Simulation summary

| crystal | space group | system | method | remark | substitution energy [eV] |
|---|---|---|---|---|---|
| Bi5 Hf1 La3 | No. 193 | substitutional Nb on the Hf site (NbHf), 1 of 4 replaced | PBEsol | - | 0.96 |
| Au3 Bi2 Na2 Rb1 | No. 166 | substitutional Ba on the Rb site (BaRb), 1 of 4 replaced | HSE06 | doubtful: it includes the strain energy of another functional's geometry | -0.82 |
| Hg3 Se5 Zn2 | No. 8 | substitutional Li on the Hg site (LiHg) (site 2 of 3), 1 of 9 replaced | revTPSS | doubtful: it includes the strain energy of another functional's geometry | -1.39 |
| B4 Ca1 V1 | No. 191 | substitutional Nb on the vanadium site (Nb$_{\mathrm{V}}$), 1 of 4 replaced | MACE-MPA-0 (machine-learned potential) | - | -0.64 |
| Cu5 Sn1 | No. 216 | substitutional Zn on the Sn site (ZnSn), 1 of 4 replaced | PBEsol | - | 0.37 |
| Ni1 V7 | No. 139 | substitutional Mn on the Ni site (Mn$_{\mathrm{Ni}}$), 1 of 4 replaced | HSE06 | doubtful: it includes the strain energy of another functional's geometry | 1.03 |
| Pt1 Te6 V2 | - | substitutional Sb on the Te site (Sb$_{\mathrm{Te}}$) (next to 1 Pt and 2 V) in a sheet, 1 of 18 replaced | TM | doubtful: it includes the strain energy of another functional's geometry | 0.88 |
| β-HgS | No. 216 | substitutional Si on the Hg site (SiHg), 1 of 27 replaced | BEEF-vdW | doubtful | -0.79 |
| As3 Ga8 P5 | No. 156 | substitutional Al on the Ga site (AlGa) (site 2 of 8), 1 of 24 replaced | PBEsol | - | -0.34 |
| β-Mg$_{2}$SiO$_{4}$ | - | substitutional Ag on the Si site (AgSi), 1 of 8 replaced | r²SCAN | - | 11.99 |
| Au5 Sn1 | No. 155 | substitutional Ta on the Au site (TaAu) (next to 10 Au and 2 Sn), 1 of 20 replaced | r²SCAN | - | 0.54 |
| kesterite ZnCu₂GeS₄ | I4̄, No. 82 | Pt substitutional on Ge, 1 out of 4 | MACE-MPA-0 (machine-learned potential) | - | 1.41 |